{"formula": "amorphous InGaZnO4 (cooled at 270 K/ps)", "case": "O atom (neighbours Ga at 1.83 Å (which has 4 O), Ga at 1.87 Å (4 O), In at 2.16 Å (5 O); 2.41 Å from the defect) at an O vacancy (charge +2; the missing O was bonded to 3 In and 1 Ga; nearest metals In at 2.2 Å, In at 2.3 Å, Ga at 2.3 Å, In at 2.7 Å and In at 3.4 Å)", "xc": "r²SCAN", "remark": "not checked against measurements; a learned potential made the glass; the structure isn't a minimum in HSE06; without the cell's charged background, about 0.2 eV higher per unit of positive charge; with the core hole its sign may differ", "initial-state O 1s binding-energy shift (relative to its element's mean in the defect-free film) [eV]": 1.21, "initial-state O 1s binding-energy shift (relative to the same atom without the defect) [eV]": 0.86}